Computed values

At the r²SCAN level, O interstitial in low-density amorphous InGaZnO4 (5.24 g/cm³) (charge 0, as a peroxide ion, with O bonded to Ga at 1.93 Å, Zn at 2.25 Å, In at 2.48 Å, and O bonded to Zn at 2.11 Å, In at 2.15 Å, Zn at 2.38 Å) (remark: a learned potential made the glass) shows an O–O bond distance of 1.503 Å, a wavenumber of the highest harmonic normal mode of the defect in a frozen host of 856 cm⁻¹ and an average net Bader charge on that O of -0.71 e.